Q: What does r2SCAN ΔSCF on r2SCAN+rVV10 geometries give for a Si atom (in C2H6ClSi; bonded to 2 C and Cl, and to Si of the surface) of reacted SiMe2Cl2 (split into C2H6ClSi (on Si) and Cl (on Si)) on clean Si(100)-p(2×2) surface with asymmetric dimers (surface coverage 0.85 nm⁻²) (remark: its lab check passed, but had no case like this; other products may be lower)?
A: The Si 2p3/2 binding energy (referenced to the vacuum level of the adsorbate-free surface, calibrated to one measured line) is 105.79 eV, the Si 2p3/2 core-level shift with respect to the substrate line is 1.54 eV, the Si 2p3/2 core-level shift excluding final-state screening, relative to the same line of the substrate is 0.49 eV and the Si 2p3/2 XPS shift due to final-state effects, measured from the substrate's own peak is 1.05 eV.

Task: estimate the RPBE ΔSCF on r2SCAN+rVV10 geometries result for a surface Si atom (bonded to 4 Ni and Si, and to I of the adsorbate; level with the adsorbate-free surface's top heavy atom; one of 2 alike) beside intact adsorbed SiH2I2 on pristine (010) facet of Pnma NiSi (smallest lattice constant b) (surface coverage 0.89 nm⁻²) (remark: its lab check passed, but had no case like this; the thin slab distorts; the surface is metastable, as it has a lower form; partly dissociated, with a bond stretched by over 18%; at best metastable, as a reacted form is lower).
Answer: Si 2p3/2 core-level binding energy relative to EF (calibrated against one experimental peak) 99.71 eV and Si 2p3/2 core-level shift with respect to the substrate line 0.04 eV